When a freestanding nanowire (growth direction [100], diameter 1.26 nm) of tungsten disilicide (I4/mmm) (periodic W10Si20 cell of 30 atoms, current parallel to the wire, at 300 K) is calculated with PBEsol on rescaled r²SCAN geometries (remark: not checked against measurements), the conductance in the ballistic limit is 5.52 G₀, the G_ballistic/A is 0.342 ×10¹⁵ S/m², the (G_bal/A)/(G_bal/A)_bulk is 2.52 and the fraction of bulk conductivity at the same constant scattering time is 0.961.
We ran optB88-vdW//rev-vdW-DF2 on the reaction Ru(CH2CHCH2)2(cod)* + O* → Ru(cyclo[CCH2CH2CHCHCH2CH2CH])(CH2CHCH2)2* + OH* on Ru(0001) (cod: 1,5-cyclooctadiene) (remark: this method puts whole depositions too far uphill) and found that its energy of reaction with all species adsorbed separately is -1.23 eV.
We ran optB88-vdW//rev-vdW-DF2 on the reaction Si(CH3)(OCH(CH2N(CH3)2)(CH3))* → dmap* + SiCH3* on Ni(111) (dmap: 1-dimethylamino-2-propoxide) (remark: the same calculation in rev-vdW-DF2 missed its lab check) and found that its intrinsic activation energy of the surface step, from the adsorbed reactant is 0.92 eV.
When the reaction Cl* + H* → HCl(g) (recombinative desorption) at the two atoms of one dimer (Si-Cl and Si-H) on Si(001)-(2×1):H surface, apart from the reacting sites (2.36 nm² slab cell) is calculated with r²SCAN+rVV10 (remark: not checked against measurements), the ΔE_rxn (separated products) is 3.07 eV.
When the reaction AlH(N(CH3)2)2* → AlH(N(CH3)2)* + N(CH3)2* on Al-terminated RuAl(100) is calculated with optB88-vdW//rev-vdW-DF2 (remark: the same calculation in rev-vdW-DF2 missed its lab check), the intrinsic activation energy of the surface step, from the adsorbed reactant is 1.26 eV and the ETS − E(gas-phase reactant) is -2.08 eV.
We ran scalar-relativistic MP2 on an isolated pair of neutral Cr and Rh atoms (lowest electronic state found, relative to the separate atoms) (remark: not checked against measurements) and found that its two-body interaction energy at 0.3 Å separation is 7152.6 eV, its two-body interaction energy at 0.35 Å separation is 4790.2 eV, its two-body interaction energy at 0.4 Å separation is 3342.0 eV, its two-body interaction energy at 0.45 Å separation is 2396.0 eV, its two-body interaction energy at 0.5 Å separation is 1760.9 eV and its two-body interaction energy at 0.6 Å separation is 986.1 eV.
We ran DFT-r2SCAN on a free-standing (0001) slab, 0.88 nm thick, of niobium disilicide (P6222) (thickness 4 ML, temperature 300 K, current direction [11-20], resolved by atomic-sphere weights) and found that its layer-resolved ballistic conductance fraction (layer 1 from the top, mixed Nb–Si plane) is 36.8 %, its layer-resolved ballistic conductance fraction (layer 2 from the top, mixed Nb–Si plane) is 19.1 %, its layer-resolved ballistic conductance fraction (layer 3 from the top, mixed Nb–Si plane) is 13.2 % and its layer-resolved ballistic conductance fraction (layer 4 from the top, mixed Nb–Si plane) is 30.9 %.
We ran r²SCAN+rVV10 on substitutional defect Zr_Mo in an unsupported 2H-MoTe2 sheet one monolayer thick (remark: not checked against measurements) and found that its defect formation energy in the neutral charge state, with chemical potentials set by hcp Zr and bcc Mo is -1.09 eV.
When the hop of a host Zr atom into an adjacent Zr vacancy in Zr3Al (Pm-3m) (d = 3.1 Å, Δ(x, y, z) = (0.5, 0, 0.5) in fractional coordinates) is calculated with PBEsol + a wind-force scattering model (remark: the same calculation in r2SCAN missed its lab check; its sign is often wrong in transition metals), the electron-wind coefficient K = Z*_wind ρ for current along the jump (negative for a push along the electron flow) is 210 micro-ohm cm.
When the reaction Al(CH3)F2* → AlF2* + CH3* on Rh(211) is calculated with harmonic transition-state theory on RPBE//rev-vdW-DF2, the log10(k1/s⁻¹), forward step, T = 200 °C is 12.4, the log10(k1/s⁻¹), forward step, T = 300 °C is 12.4, the log10(k1/s⁻¹), forward step, T = 400 °C is 12.4, the log10(k_rev/s⁻¹) at 300 °C, per site at unit coverages is 8.6 and the reactive sticking coefficient at 300 °C (log10) is 0.0.
We ran DFT-r2SCAN on an O atom (bonded to 3 In; to 3 In and 1 Ga without the defect; 3.08 Å from the defect) at an O vacancy (charge +2; the missing O was bonded to 3 In and 1 Zn; nearest metals In at 2.3 Å, In at 2.7 Å, Zn at 2.7 Å, In at 2.8 Å and In at 3.4 Å) in amorphous In-Ga-Zn-O (In:Ga:Zn = 5:1:3) (remark: such values missed their lab check; a learned potential made the glass; includes a lasting rearrangement of the glass) and found that its ¹⁷O C_Q is 4.60 MHz and its quadrupole asymmetry parameter η is 0.89.
We ran B2GP-PLYP-D3(BJ)//ωB97X-D3(BJ) on gaseous ZnFCl (name: chlorofluorozinc) (remark: not checked against measurements) and found that its IE_ad is 11.96 eV, its EA_vert is 0.27 eV, its electron affinity (adiabatic) is 1.00 eV and its vertical electron detachment energy of the anion is 2.25 eV.
When a surface Mo atom (bonded to 2 O and 10 Mo, and to N of the adsorbate; 1.1 Å below the adsorbate-free surface's top heavy atom) beside intact adsorbed Hf(NMe2)4 on Mo(110) surface with a 1/2 ML (2×1) oxygen overlayer in threefold sites (θ = 0.89 nm⁻²) is calculated with RPBE ΔSCF on r²SCAN+rVV10 geometries (remark: its lab check passed, but had no case like this; partly dissociated, with a bond stretched by over 18%; at best metastable, as a reacted form is lower), the Mo 3d5/2 XPS peak position on a Fermi-referenced binding-energy scale calibrated with one measured line is 228.32 eV and the Mo 3d5/2 core-level shift with respect to the substrate line is 0.42 eV.
We ran r²SCAN+rVV10 on the reaction Ti-O + H2O → Ti-OH + H-O of one molecule with one Ti-O bond in SrTiO3 glass (at one 1.76 Å bond picked for a low transition state, with the attacked Ti bonded to 5 O, and the leaving O to 1 Ti and 2 Sr at angles of 96° and 141° to the bond, in the product) (remark: a learned potential made the glass; other bonds change too; the attacked bond doesn't fully break) and found that its separation between the Ti under attack and the departing O is 2.09 angstrom, its d(Ti–O) between the attacked atom and the O from the molecule is 2.11 angstrom, its d(O_molecule–H_transferred) is 2.53 angstrom and its interatomic distance between the departing O and the migrating H is 0.98 angstrom.
We ran r²SCAN+rVV10 on the reaction O-H* + Hf(NMe2)4 → O-Hf(NMe2)3* + HNMe2 (Hf(NMe2)4 = tetrakis(dimethylamido)hafnium) at a full inhibitor layer of (dimethylamino)trimethylsilane (bound by SiMe3(NMe2) + H* → SiC3H9* + C2H7N; 2.7 per nm²), less one molecule per cell, on amorphous Al2O3 with 7.2 OH per nm² (1.11 nm² cell) (remark: not checked against measurements; one patch of a glass that a learned potential made; the slab has a lower form) and found that its ΔE‡ relative to the separated reactants is -0.74 eV, its activation barrier relative to the adsorbed state is 0.31 eV, its energy of the adsorbed products relative to the separated reactants is -1.45 eV and its E(separated products) − E(separated reactants) is -1.38 eV.
When the gas-phase ion-pair formation e⁻ + AlH2(OMe) → AlH2⁺ + OCH3⁻ + e⁻ is calculated with CCSD(T)//ωB97X-D3(BJ) (remark: not checked against measurements), the thermodynamic threshold energy at 0 K is 10.57 eV.